Calculated properties

[WC] RbSb in P21/c, (010) surface, 10.7 Å film (remark: doubtful: the gap is so narrow that the bands may be crossed or inverted): theoretical lowest direct bandgap = 0.163 eV [experiment: bulk RbSb (P212121): band gap 0.88 eV]
[HSEsol] orthorhombic CaPtAl in Pnma, (100)-oriented surface, film thickness 7.1 Å: theoretical energy gap = 0.00 eV
[r2SCAN] MnPtGe in P-6m2, Ag substituting for Pt, 1 in 12: average DOS within approximately ±0.4 eV of the Fermi level = 0.380 states/eV per atom, spin polarization ratio near the Fermi energy = -22.00 %, max. atomic spin moment ms = 4.154 μ_B
[r2SCAN] hexagonal Zr6AlAs2 in P-62m: volume per atom = 20.4 A^3/atom